Calculated properties

Q: What does HSE12 give for a sheet of As2O3 (P21) (1 layer)?
A: The EA is 1.64 eV.

Task: estimate the optB86b-vdW result for the Hg_Au defect (site 2 of 2) in SrAuAs (P-6m2) (1 in 12).
Answer: DOS near E_F (about ±0.4 eV) 0.181 states/eV per atom

Task: estimate the HSE06 result for the (100) Zr2AgAl2 surface (P4/mbm) (9.9 Å film).
Answer: calculated band-gap energy 0.00 eV

Q: What does PBEsol+DMFT give for a neutral Co-on-Al antisite in Sc2Co3Al (R-3m) (24-atom cell)?
A: The largest lasting magnetic moment of any d shell in the paramagnetic regime is 0.313 μ_B and the largest instantaneous d-shell moment m_inst is 1.489 μ_B.

Task: estimate the MS-PBEl result for In3AlAs4 (Amm2).
Answer: E_form -0.30 eV per atom

Task: estimate the PBEsol result for the Zr_La defect in La3Pd2CuAl3 (P31m) (1 in 9).
Answer: unit-cell parameter a 7.190 angstrom, c lattice constant 4.123 angstrom, doped-site bond distance d_avg, averaged over the 11 nearest neighbours 3.047 angstrom and change in cell volume per atom -2.246 %

Task: estimate the BEEF-vdW result for BaCaPt (P4/nmm) (remark: doubtful: it includes the strain energy of another functional's geometry).
Answer: E_form -0.71 eV per atom

Q: What does DD-RSH-CAM give for LiCoC4O4 (P-43m)?
A: The calculated largest E_g near the Fermi energy is 7.460 eV and the calculated E_LUMO − E_HOMO is 7.460 eV.

Task: estimate the r2SCAN+rVV10 result for the Nb_Mg defect in MgO (3.7% Nb).
Answer: net spin magnetic moment per cell 3 μ_B and largest on-site spin moment 2.093 μ_B

Task: estimate the r2SCAN+rVV10 result for NbW5Mo2 (I4/mmm).
Answer: DOS near E_F (about ±0.4 eV) 0.416 states/eV per atom

Task: estimate the PBEsol result for the (001) surface of Mo6Ag (Fmmm) (15.8 Å film).
Answer: surface energy σ 3.28 J/m²

Task: estimate the PBEsol result for the neutral Ga_P defect (site 6 of 8) in In4Ga3AlP8 (Pm) (32-atom cell).
Answer: calculated largest E_g near the Fermi energy 0.233 eV and calculated E_LUMO − E_HOMO 0.000 eV

Q: What does PBEsol give for the (001) GdNbO4 surface (I41/a) (5.5 Å film)?
A: The surface energy σ is 0.84 J/m².

Task: estimate the optB86b-vdW result for WFe2Ni (I-4m2).
Answer: DOS near E_F (about ±0.2 eV) 0.727 states/eV per atom, Fermi-surface average of v_F 3.359 10⁵ m/s, spin polarization P close to the Fermi level -16.47 % and largest on-site spin moment 1.938 μ_B

Task: estimate the PBEsol result for the (100) Zr2TiSi2 surface (P4/mbm) (10.2 Å film).
Answer: surface energy σ 2.55 J/m²

Q: What does HISS give for the (101) Ti3MoCo2 surface (P4/mmm) (11.4 Å film)?
A: The DOS near E_F (about ±0.2 eV) is 0.448 states/eV per atom.